First-principles data

We ran HSE06 on BH4LiO4 [Pbca] and found that its calculated band gap is 7.56 eV.
We ran HSE06 on Ce4N5Na [C2/m] and found that its calculated band gap is 0.14 eV.
We ran HSE06 on CuLi8N3 [C2/m] and found that its calculated band gap is 1.40 eV.
We ran HSE06 on Sm3CoAlS7 [P63] (remark: 4f levels left out) and found that its calculated band gap is 1.96 eV.
When Ac3Cu2AmO8 [P4mm] is calculated with r²SCAN, the calculated band gap is 0.00 eV.
When BaNiPdO4 [Imma] is calculated with HSE06, the calculated band gap is 1.94 eV.
When Bi2Cs2Se5Zn [Pnma] is calculated with r2SCAN+rVV10, the calculated band gap is 1.71 eV.
When Se3Sn2Sr [P-3m1] is calculated with HSE06, the calculated band gap is 0.79 eV.